First-principles data

Calculations on rhombohedral Y2Rh3Ge (space group R-3m, no. 166) (DFT-r2SCAN optimised crystal structure) with HSE06 + Boltzmann transport with a constant relaxation time (remark: the same calculation in r2SCAN missed its lab check on Hall coefficients for a constant mean free path; so anisotropic that a polycrystal's value can lie far from the mean) yield an ordinary weak-field Hall coefficient at 295 K (negative if electron-like) (field along a) of -1.10 ×10⁻¹⁰ m³/C, an ordinary weak-field Hall coefficient at 295 K (negative if electron-like) (field along c) of 4.00 ×10⁻¹⁰ m³/C and an ordinary weak-field Hall coefficient at 295 K (negative if electron-like) (averaged over directions) of 0.600 ×10⁻¹⁰ m³/C.
With HSE06 + Boltzmann transport with a constant relaxation time, we obtain for filled beta-Mn-type Mo3Ni2N (DFT-r2SCAN optimised crystal structure) (remark: the same calculation in r2SCAN missed its lab check on Hall coefficients for a constant mean free path; may not be converged) an ordinary weak-field Hall coefficient at 295 K (negative if electron-like) of 1.02 ×10⁻¹⁰ m³/C.
Calculations on monoclinic Lu2Mo2C3 (space group C2/m, no. 12) (relaxed using the r2SCAN functional, b the shortest axis and a the longest) with r2SCAN + Boltzmann transport with a constant mean free path (remark: this method missed its lab check; the mean Hall coefficient's sign depends on the scattering that is assumed; the bands' parts of the mean Hall coefficient nearly cancel, so unequal scattering could change even its sign; so anisotropic that a polycrystal's value can lie far from the mean) yield an ordinary weak-field Hall coefficient at 295 K (negative if electron-like) (averaged over directions) of 1.46 ×10⁻¹⁰ m³/C.
Calculations on B19 Mg0.5Cd0.5 (r²SCAN meta-GGA geometry, axes labelled c, a, b from longest to shortest) with LAK + Boltzmann transport with a constant relaxation time (remark: the same calculation in r2SCAN missed its lab check on Hall coefficients for a constant mean free path) yield an ordinary weak-field Hall coefficient at 295 K (negative if electron-like) (field along a) of 0.130 ×10⁻¹⁰ m³/C, an ordinary weak-field Hall coefficient at 295 K (negative if electron-like) (field along b) of 1.26 ×10⁻¹⁰ m³/C, an ordinary weak-field Hall coefficient at 295 K (negative if electron-like) (field along c) of 2.28 ×10⁻¹⁰ m³/C and an ordinary weak-field Hall coefficient at 295 K (negative if electron-like) (averaged over directions) of 1.22 ×10⁻¹⁰ m³/C.
Calculations on TaPd2 (space group Immm) (r2SCAN structure, axes a < b < c) with HSE06 + Boltzmann transport with a constant mean free path (remark: the same calculation in r2SCAN missed its lab check; the mean Hall coefficient's sign depends on the scattering that is assumed; so anisotropic that a polycrystal's value can lie far from the mean) yield an ordinary weak-field Hall coefficient at 295 K (negative if electron-like) (field along a) of -0.387 ×10⁻¹⁰ m³/C, an ordinary weak-field Hall coefficient at 295 K (negative if electron-like) (field along b) of -2.03 ×10⁻¹⁰ m³/C, an ordinary weak-field Hall coefficient at 295 K (negative if electron-like) (field along c) of 0.398 ×10⁻¹⁰ m³/C and an ordinary weak-field Hall coefficient at 295 K (negative if electron-like) (averaged over directions) of -0.673 ×10⁻¹⁰ m³/C.
Calculations on tetragonal AgO (space group P4_2/mmc, no. 131) with r2SCAN + Boltzmann transport with electron-phonon scattering (remark: this method missed its lab check on Hall coefficients for a constant mean free path) yield an ordinary weak-field Hall coefficient at 295 K (negative if electron-like) (field along a) of -1.99 ×10⁻¹⁰ m³/C, an ordinary weak-field Hall coefficient at 295 K (negative if electron-like) (field along c) of 1.22 ×10⁻¹⁰ m³/C, an ordinary weak-field Hall coefficient at 295 K (negative if electron-like) (averaged over directions) of -0.916 ×10⁻¹⁰ m³/C and a phonon-limited Hall mobility at 295 K (from the means over directions) of 0.86 cm²/(V s).
With r2SCAN + Boltzmann transport with a constant relaxation time, we obtain for orthorhombic RhSi (space group Pnma, no. 62) (r²SCAN meta-GGA geometry, axes labelled c, a, b from longest to shortest) (remark: this method missed its lab check on Hall coefficients for a constant mean free path; the mean Hall coefficient's sign depends on the scattering that is assumed; so anisotropic that a polycrystal's value can lie far from the mean) an ordinary weak-field Hall coefficient at 295 K (negative if electron-like) (field along a) of 3.08 ×10⁻¹⁰ m³/C, an ordinary weak-field Hall coefficient at 295 K (negative if electron-like) (field along b) of 0.047 ×10⁻¹⁰ m³/C, an ordinary weak-field Hall coefficient at 295 K (negative if electron-like) (field along c) of 4.18 ×10⁻¹⁰ m³/C and an ordinary weak-field Hall coefficient at 295 K (negative if electron-like) (averaged over directions) of 2.44 ×10⁻¹⁰ m³/C.
Calculations on orthorhombic ScNiGa2 (space group Cmcm, no. 63) (DFT-r2SCAN optimised structure, a_0 < c_0 < b_0) with r2SCAN + Boltzmann transport with a constant mean free path (remark: this method missed its lab check) yield an ordinary weak-field Hall coefficient at 295 K (negative if electron-like) (field along a) of 1.47 ×10⁻¹⁰ m³/C, an ordinary weak-field Hall coefficient at 295 K (negative if electron-like) (field along b) of 6.23 ×10⁻¹⁰ m³/C, an ordinary weak-field Hall coefficient at 295 K (negative if electron-like) (field along c) of 2.63 ×10⁻¹⁰ m³/C and an ordinary weak-field Hall coefficient at 295 K (negative if electron-like) (averaged over directions) of 3.44 ×10⁻¹⁰ m³/C.
With PBEsol + Boltzmann transport with electron-phonon scattering, we obtain for LuPd3 (space group Pm-3m) (remark: the same calculation in r2SCAN missed its lab check on Hall coefficients for a constant mean free path) an ordinary weak-field Hall coefficient at 295 K (negative if electron-like) of 0.708 ×10⁻¹⁰ m³/C and a phonon-limited Hall mobility at 295 K of 6.9 cm²/(V s).
Calculations on orthorhombic Rh2B (space group Pnma, no. 62) (r²SCAN meta-GGA geometry, axes labelled c, a, b from longest to shortest) with PBEsol + Boltzmann transport with a constant mean free path (remark: the same calculation in r2SCAN missed its lab check; a component's sign depends on the scattering that is assumed) yield an ordinary weak-field Hall coefficient at 295 K (negative if electron-like) (field along a) of 0.810 ×10⁻¹⁰ m³/C, an ordinary weak-field Hall coefficient at 295 K (negative if electron-like) (field along b) of -2.33 ×10⁻¹⁰ m³/C, an ordinary weak-field Hall coefficient at 295 K (negative if electron-like) (field along c) of 1.05 ×10⁻¹⁰ m³/C and an ordinary weak-field Hall coefficient at 295 K (negative if electron-like) (averaged over directions) of -0.159 ×10⁻¹⁰ m³/C.
Calculations on orthorhombic Ca7Tl3N2 (space group Cmmm, no. 65) (r²SCAN geometry, c < a < b setting) with r2SCAN + Boltzmann transport with a constant relaxation time (remark: this method missed its lab check on Hall coefficients for a constant mean free path; a component's sign depends on the scattering that is assumed; may not be converged; so anisotropic that a polycrystal's value can lie far from the mean) yield an ordinary weak-field Hall coefficient at 295 K (negative if electron-like) (field along a) of 1.47 ×10⁻¹⁰ m³/C, an ordinary weak-field Hall coefficient at 295 K (negative if electron-like) (field along b) of 1.54 ×10⁻¹⁰ m³/C, an ordinary weak-field Hall coefficient at 295 K (negative if electron-like) (field along c) of 10.7 ×10⁻¹⁰ m³/C and an ordinary weak-field Hall coefficient at 295 K (negative if electron-like) (averaged over directions) of 4.56 ×10⁻¹⁰ m³/C.
With LAK + Boltzmann transport with a constant mean free path, we obtain for orthorhombic YPdSi (space group Pmmn, no. 59) (DFT-r2SCAN optimised structure, a_0 < c_0 < b_0) (remark: the same calculation in r2SCAN missed its lab check; a component's sign depends on the scattering that is assumed; so anisotropic that a polycrystal's value can lie far from the mean) an ordinary weak-field Hall coefficient at 295 K (negative if electron-like) (field along a) of -0.212 ×10⁻¹⁰ m³/C, an ordinary weak-field Hall coefficient at 295 K (negative if electron-like) (field along b) of 8.71 ×10⁻¹⁰ m³/C, an ordinary weak-field Hall coefficient at 295 K (negative if electron-like) (field along c) of 3.97 ×10⁻¹⁰ m³/C and an ordinary weak-field Hall coefficient at 295 K (negative if electron-like) (averaged over directions) of 4.15 ×10⁻¹⁰ m³/C.
With PBEsol + Boltzmann transport with a constant relaxation time, we obtain for orthorhombic Pt3Ge2 (space group Cmcm, no. 63) (DFT-r2SCAN optimised structure, a_0 < c_0 < b_0) (remark: the same calculation in r2SCAN missed its lab check on Hall coefficients for a constant mean free path; a component's sign depends on the scattering that is assumed) an ordinary weak-field Hall coefficient at 295 K (negative if electron-like) (field along a) of -0.537 ×10⁻¹⁰ m³/C, an ordinary weak-field Hall coefficient at 295 K (negative if electron-like) (field along b) of -1.82 ×10⁻¹⁰ m³/C, an ordinary weak-field Hall coefficient at 295 K (negative if electron-like) (field along c) of -0.166 ×10⁻¹⁰ m³/C and an ordinary weak-field Hall coefficient at 295 K (negative if electron-like) (averaged over directions) of -0.842 ×10⁻¹⁰ m³/C.
With r2SCAN + Boltzmann transport with a constant mean free path, we obtain for CaPtCd (space group Pnma) (r2SCAN structure, axes b < a < c) (remark: this method missed its lab check; the bands' parts of the mean Hall coefficient nearly cancel, so unequal scattering could change even its sign) an ordinary weak-field Hall coefficient at 295 K (negative if electron-like) (field along a) of 0.401 ×10⁻¹⁰ m³/C, an ordinary weak-field Hall coefficient at 295 K (negative if electron-like) (field along b) of -3.53 ×10⁻¹⁰ m³/C, an ordinary weak-field Hall coefficient at 295 K (negative if electron-like) (field along c) of -1.52 ×10⁻¹⁰ m³/C and an ordinary weak-field Hall coefficient at 295 K (negative if electron-like) (averaged over directions) of -1.55 ×10⁻¹⁰ m³/C.
With PBEsol + Boltzmann transport with a constant relaxation time, we obtain for LiRuIn2 (space group Fm-3m) (r2SCAN structure) (remark: the same calculation in r2SCAN missed its lab check on Hall coefficients for a constant mean free path; the mean Hall coefficient's sign depends on the scattering that is assumed) an ordinary weak-field Hall coefficient at 295 K (negative if electron-like) of 0.726 ×10⁻¹⁰ m³/C.
Calculations on hexagonal YPdPb (space group P-62m, no. 189) (DFT-r2SCAN optimised crystal structure) with PBEsol + Boltzmann transport with a constant relaxation time (remark: the same calculation in r2SCAN missed its lab check on Hall coefficients for a constant mean free path; so anisotropic that a polycrystal's value can lie far from the mean) yield an ordinary weak-field Hall coefficient at 295 K (negative if electron-like) (field along a) of -0.432 ×10⁻¹⁰ m³/C, an ordinary weak-field Hall coefficient at 295 K (negative if electron-like) (field along c) of 25.1 ×10⁻¹⁰ m³/C and an ordinary weak-field Hall coefficient at 295 K (negative if electron-like) (averaged over directions) of 8.08 ×10⁻¹⁰ m³/C.
Calculations on monoclinic Pd5Bi2 (space group C2/m, no. 12) (relaxed using the r2SCAN functional, b the shortest axis and a the longest) with HSE06 + Boltzmann transport with a constant relaxation time (remark: the same calculation in r2SCAN missed its lab check on Hall coefficients for a constant mean free path) yield an ordinary weak-field Hall coefficient at 295 K (negative if electron-like) (averaged over directions) of 0.444 ×10⁻¹⁰ m³/C.
Calculations on hexagonal ScAuSi (space group P-6m2, no. 187) with r2SCAN + Boltzmann transport with electron-phonon scattering (remark: this method missed its lab check on Hall coefficients for a constant mean free path) yield an ordinary weak-field Hall coefficient at 295 K (negative if electron-like) (field along a) of 201 ×10⁻¹⁰ m³/C, an ordinary weak-field Hall coefficient at 295 K (negative if electron-like) (field along c) of 233 ×10⁻¹⁰ m³/C, an ordinary weak-field Hall coefficient at 295 K (negative if electron-like) (averaged over directions) of 212 ×10⁻¹⁰ m³/C and a phonon-limited Hall mobility at 295 K (from the means over directions) of 390 cm²/(V s).
Calculations on Au3In (space group Pmmn) (r2SCAN structure, axes a < c < b) with r2SCAN + Boltzmann transport with a constant relaxation time (remark: this method missed its lab check on Hall coefficients for a constant mean free path; the mean Hall coefficient's sign depends on the scattering that is assumed) yield an ordinary weak-field Hall coefficient at 295 K (negative if electron-like) (field along a) of -0.424 ×10⁻¹⁰ m³/C, an ordinary weak-field Hall coefficient at 295 K (negative if electron-like) (field along b) of -0.039 ×10⁻¹⁰ m³/C, an ordinary weak-field Hall coefficient at 295 K (negative if electron-like) (field along c) of 0.118 ×10⁻¹⁰ m³/C and an ordinary weak-field Hall coefficient at 295 K (negative if electron-like) (averaged over directions) of -0.115 ×10⁻¹⁰ m³/C.
With PBEsol + Boltzmann transport with a constant mean free path, we obtain for rhombohedral Sr3Au2 (space group R-3, no. 148) (DFT-r2SCAN optimised crystal structure) (remark: the same calculation in r2SCAN missed its lab check; the mean Hall coefficient's sign depends on the scattering that is assumed) an ordinary weak-field Hall coefficient at 295 K (negative if electron-like) (field along a) of 4.32 ×10⁻¹⁰ m³/C, an ordinary weak-field Hall coefficient at 295 K (negative if electron-like) (field along c) of 5.47 ×10⁻¹⁰ m³/C and an ordinary weak-field Hall coefficient at 295 K (negative if electron-like) (averaged over directions) of 4.71 ×10⁻¹⁰ m³/C.
With HSE06 + Boltzmann transport with a constant mean free path, we obtain for LuPtSi (space group Pnma) (r2SCAN structure, axes b < a < c) (remark: the same calculation in r2SCAN missed its lab check; so anisotropic that a polycrystal's value can lie far from the mean) an ordinary weak-field Hall coefficient at 295 K (negative if electron-like) (field along a) of 3.92 ×10⁻¹⁰ m³/C, an ordinary weak-field Hall coefficient at 295 K (negative if electron-like) (field along b) of 1.59 ×10⁻¹⁰ m³/C, an ordinary weak-field Hall coefficient at 295 K (negative if electron-like) (field along c) of 3.28 ×10⁻¹⁰ m³/C and an ordinary weak-field Hall coefficient at 295 K (negative if electron-like) (averaged over directions) of 2.93 ×10⁻¹⁰ m³/C.
Calculations on rhombohedral Ba2N (space group R-3m, no. 166) (DFT-r2SCAN optimised crystal structure) with r2SCAN + spin-orbit coupling + Boltzmann transport with a constant relaxation time (remark: the same calculation in r2SCAN missed its lab check on Hall coefficients for a constant mean free path; without dispersion, so weakly bound layers or chains may lie too far apart; so anisotropic that a polycrystal's value can lie far from the mean) yield an ordinary weak-field Hall coefficient at 295 K (negative if electron-like) (field along a) of -11.6 ×10⁻¹⁰ m³/C, an ordinary weak-field Hall coefficient at 295 K (negative if electron-like) (field along c) of -5.92 ×10⁻¹⁰ m³/C and an ordinary weak-field Hall coefficient at 295 K (negative if electron-like) (averaged over directions) of -9.73 ×10⁻¹⁰ m³/C.
Calculations on orthorhombic LaNiSn (space group Pnma, no. 62) (relaxed using the r2SCAN functional, b the shortest axis and a the longest) with PBEsol + Boltzmann transport with a constant mean free path (remark: the same calculation in r2SCAN missed its lab check) yield an ordinary weak-field Hall coefficient at 295 K (negative if electron-like) (field along a) of 4.40 ×10⁻¹⁰ m³/C, an ordinary weak-field Hall coefficient at 295 K (negative if electron-like) (field along b) of 2.35 ×10⁻¹⁰ m³/C, an ordinary weak-field Hall coefficient at 295 K (negative if electron-like) (field along c) of 1.45 ×10⁻¹⁰ m³/C and an ordinary weak-field Hall coefficient at 295 K (negative if electron-like) (averaged over directions) of 2.74 ×10⁻¹⁰ m³/C.
With r2SCAN + Boltzmann transport with a constant mean free path, we obtain for rhombohedral Ni3C (DFT-r2SCAN optimised crystal structure) (remark: this method missed its lab check; the bands' parts of the mean Hall coefficient nearly cancel, so unequal scattering could change even its sign) an ordinary weak-field Hall coefficient at 295 K (negative if electron-like) (field along a) of -1.19 ×10⁻¹⁰ m³/C, an ordinary weak-field Hall coefficient at 295 K (negative if electron-like) (field along c) of 1.42 ×10⁻¹⁰ m³/C and an ordinary weak-field Hall coefficient at 295 K (negative if electron-like) (averaged over directions) of -0.319 ×10⁻¹⁰ m³/C.
With r2SCAN + spin-orbit coupling + Boltzmann transport with a constant relaxation time, we obtain for ScPdSn (space group P-62c) (r2SCAN structure) (remark: the same calculation in r2SCAN missed its lab check on Hall coefficients for a constant mean free path; a component's sign depends on the scattering that is assumed; so anisotropic that a polycrystal's value can lie far from the mean) an ordinary weak-field Hall coefficient at 295 K (negative if electron-like) (field along a) of -2.89 ×10⁻¹⁰ m³/C, an ordinary weak-field Hall coefficient at 295 K (negative if electron-like) (field along c) of 6.92 ×10⁻¹⁰ m³/C and an ordinary weak-field Hall coefficient at 295 K (negative if electron-like) (averaged over directions) of 0.378 ×10⁻¹⁰ m³/C.
With LAK + Boltzmann transport with a constant mean free path, we obtain for A15 V3Sb (space group Pm-3n, no. 223) (DFT-r2SCAN optimised crystal structure) (remark: the same calculation in r2SCAN missed its lab check) an ordinary weak-field Hall coefficient at 295 K (negative if electron-like) of 9.67 ×10⁻¹⁰ m³/C.
With LAK + Boltzmann transport with a constant mean free path, we obtain for Cs (space group Im-3m) (r2SCAN structure) (remark: the same calculation in r2SCAN missed its lab check) an ordinary weak-field Hall coefficient at 295 K (negative if electron-like) of -7.64 ×10⁻¹⁰ m³/C.
With r2SCAN + spin-orbit coupling + Boltzmann transport with a constant relaxation time, we obtain for tetragonal BaCu8As4 (space group I4/m, no. 87) (DFT-r2SCAN optimised crystal structure) (remark: the same calculation in r2SCAN missed its lab check on Hall coefficients for a constant mean free path; so anisotropic that a polycrystal's value can lie far from the mean) an ordinary weak-field Hall coefficient at 295 K (negative if electron-like) (field along a) of 4.67 ×10⁻¹⁰ m³/C, an ordinary weak-field Hall coefficient at 295 K (negative if electron-like) (field along c) of 12.2 ×10⁻¹⁰ m³/C and an ordinary weak-field Hall coefficient at 295 K (negative if electron-like) (averaged over directions) of 7.17 ×10⁻¹⁰ m³/C.
With r2SCAN + Boltzmann transport with a constant mean free path, we obtain for Zr7As4 (space group C2/m) (r2SCAN structure, axes b < c < a) (remark: this method missed its lab check; a component's sign depends on the scattering that is assumed; the bands' parts of the mean Hall coefficient nearly cancel, so unequal scattering could change even its sign; so anisotropic that a polycrystal's value can lie far from the mean) an ordinary weak-field Hall coefficient at 295 K (negative if electron-like) (averaged over directions) of 1.45 ×10⁻¹⁰ m³/C.
With r2SCAN + spin-orbit coupling + Boltzmann transport with a constant relaxation time, we obtain for D022 NbPd3 (DFT-r2SCAN optimised crystal structure) (remark: the same calculation in r2SCAN missed its lab check on Hall coefficients for a constant mean free path) an ordinary weak-field Hall coefficient at 295 K (negative if electron-like) (field along a) of 2.60 ×10⁻¹⁰ m³/C, an ordinary weak-field Hall coefficient at 295 K (negative if electron-like) (field along c) of 4.36 ×10⁻¹⁰ m³/C and an ordinary weak-field Hall coefficient at 295 K (negative if electron-like) (averaged over directions) of 3.19 ×10⁻¹⁰ m³/C.
With r2SCAN + Boltzmann transport with a constant mean free path, we obtain for B2 PdCu (DFT-r2SCAN optimised crystal structure) (remark: this method missed its lab check; the mean Hall coefficient's sign depends on the scattering that is assumed) an ordinary weak-field Hall coefficient at 295 K (negative if electron-like) of 1.40 ×10⁻¹⁰ m³/C.
With r2SCAN + Boltzmann transport with a constant mean free path, we obtain for LiCaPb (space group P-6m2) (r2SCAN structure) (remark: this method missed its lab check) an ordinary weak-field Hall coefficient at 295 K (negative if electron-like) (field along a) of 14.3 ×10⁻¹⁰ m³/C, an ordinary weak-field Hall coefficient at 295 K (negative if electron-like) (field along c) of 15.8 ×10⁻¹⁰ m³/C and an ordinary weak-field Hall coefficient at 295 K (negative if electron-like) (averaged over directions) of 14.8 ×10⁻¹⁰ m³/C.